DFT results

1. triclinic HfO4Zr (P-1), substitutional gold on the hafnium site, alloy with an ordered atomic arrangement: r2SCAN with HSE06 band edges (remark: a charge may not be stable) zero-phonon energy for hole capture at a centre of charge -2 3.28 eV, Franck–Condon shift for hole capture at charge -2 1.09 eV, avg. phonon energy (h⁺ capture at q = -2) 63 meV, lower-bound estimate of the Huang–Rhys parameter S for hole trapping in charge state -2 17.2, classical energy barrier for hole capture by multiphonon emission at charge -2 1.10 eV, free-to-bound emission linewidth at 300 K (hole capture in charge state -2) 0.67 eV
2. 3C-CSi (F-43m), substitutional cobalt on the carbon site: DD-RSH-CAM (remark: a lower state may be missing; this method missed its lab check on levels) zero-phonon energy for hole capture at a centre of charge +1 1.54 eV, Franck–Condon shift for hole capture at charge +1 0.47 eV, avg. phonon energy (h⁺ capture at q = +1) 73 meV, lower-bound estimate of the Huang–Rhys parameter S for hole trapping in charge state +1 6.5, classical energy barrier for hole capture by multiphonon emission at charge +1 0.60 eV, peak emission energy E_em for hole capture at charge +1 (if radiative) 1.07 eV
3. wurtzite CdS (P63mc), Cr on Cd's site: DD-RSH-CAM (remark: this method missed its lab check on levels) zero-phonon line (ZPL) for electron capture at q = +1 2.01 eV, relaxation energy for electron capture in charge state +1 0.57 eV, average phonon energy for electron capture in charge state +1 37 meV, lower limit on the Huang–Rhys factor for electron capture by a center of charge +1 15.4, configuration-coordinate crossing-point barrier for electron capture by the +1 charge state 0.92 eV, emission peak energy for radiative electron capture in charge state +1 1.44 eV
4. diamond cubic Si, lithium at a substitutional site: r2SCAN with HSE06 band edges zero-phonon energy for hole capture at a centre of charge -1 0.71 eV, Franck–Condon shift for hole capture at charge -1 0.10 eV, avg. phonon energy (h⁺ capture at q = -1) 45 meV, lower-bound estimate of the Huang–Rhys parameter S for hole trapping in charge state -1 2.2, classical energy barrier for hole capture by multiphonon emission at charge -1 0.96 eV, free-to-bound emission linewidth at 300 K (hole capture in charge state -1) 0.19 eV
5. tetragonal O4SnZn2 (P4_122), substitutional strontium on the tin site: HSE06 hybrid DFT (remark: a charge may not be stable) zero-phonon line (ZPL) for electron capture at q = -1 1.93 eV, relaxation energy for electron capture in charge state -1 1.10 eV, average phonon energy for electron capture in charge state -1 48 meV, lower limit on the Huang–Rhys factor for electron capture by a center of charge -1 23.2, configuration-coordinate crossing-point barrier for electron capture by the -1 charge state 0.15 eV, emission peak energy for radiative electron capture in charge state -1 0.82 eV
6. 2H-AlN, substitutional hafnium on the aluminum site: HSE06 hybrid DFT (remark: a lower state may be missing; this method missed its lab check on levels) zero-phonon energy for hole capture at a centre of charge 0 4.94 eV, Franck–Condon shift for hole capture at charge 0 0.98 eV, avg. phonon energy (h⁺ capture at q = 0) 75 meV, lower-bound estimate of the Huang–Rhys parameter S for hole trapping in charge state 0 13.2, classical energy barrier for hole capture by multiphonon emission at charge 0 3.98 eV, peak emission energy E_em for hole capture at charge 0 (if radiative) 3.96 eV
7. alpha-Ga2O3 (R-3c), interstitial Fe: DD-RSH-CAM (remark: a lower state may be missing; this method missed its lab check on levels) zero-phonon energy for hole capture at a centre of charge +2 3.36 eV, Franck–Condon shift for hole capture at charge +2 1.32 eV, avg. phonon energy (h⁺ capture at q = +2) 69 meV, lower-bound estimate of the Huang–Rhys parameter S for hole trapping in charge state +2 19.1, classical energy barrier for hole capture by multiphonon emission at charge +2 0.78 eV, peak emission energy E_em for hole capture at charge +2 (if radiative) 2.03 eV
8. MgO (Fm-3m), Er on Mg's site: r2SCAN with HSE06 band edges + a polaron self-interaction correction (remark: this method missed its lab check on levels) zero-phonon energy for hole capture at a centre of charge 0 6.29 eV, Franck–Condon shift for hole capture at charge 0 1.30 eV, avg. phonon energy (h⁺ capture at q = 0) 72 meV, lower-bound estimate of the Huang–Rhys parameter S for hole trapping in charge state 0 18.1, classical energy barrier for hole capture by multiphonon emission at charge 0 4.76 eV, free-to-bound emission linewidth at 300 K (hole capture in charge state 0) 0.77 eV
9. bromellite (BeO), substitutional phosphorus on the beryllium site: r2SCAN with HSE06 band edges (remark: an unsure finite-size correction) zero-phonon energy for hole capture at a centre of charge +2 4.83 eV, Franck–Condon shift for hole capture at charge +2 3.04 eV, avg. phonon energy (h⁺ capture at q = +2) 85 meV, lower-bound estimate of the Huang–Rhys parameter S for hole trapping in charge state +2 35.9, classical energy barrier for hole capture by multiphonon emission at charge +2 0.26 eV, free-to-bound emission linewidth at 300 K (hole capture in charge state +2) 1.24 eV
10. zinc-blende GeSi, substitutional cobalt on the silicon site: HSE06 hybrid DFT (remark: this method missed its lab check on levels) zero-phonon line (ZPL) for electron capture at q = 0 0.73 eV
11. As2Se3 (C2/m), interstitial Si: r2SCAN+rVV10 with HSE06 band edges (remark: a lower state may be missing; this method missed its lab check on levels) zero-phonon line (ZPL) for electron capture at q = +4 0.59 eV
12. tetragonal O2Zr (P4_2/nmc), aluminum interstitial: r2SCAN with HSE06 band edges + a polaron self-interaction correction (remark: a lower state may be missing; a charge may not be stable) zero-phonon energy for hole capture at a centre of charge +2 4.86 eV, Franck–Condon shift for hole capture at charge +2 1.02 eV, avg. phonon energy (h⁺ capture at q = +2) 71 meV, lower-bound estimate of the Huang–Rhys parameter S for hole trapping in charge state +2 14.3, classical energy barrier for hole capture by multiphonon emission at charge +2 3.62 eV, free-to-bound emission linewidth at 300 K (hole capture in charge state +2) 0.68 eV